Calculated properties

compound & space group & system & method & total-energy difference E − E(ordered P2/m) [meV/atom] \\
\hline
WMo3 & C2/m & R-3m order & PET-OMat-S (machine-learned potential) & 0.473 \\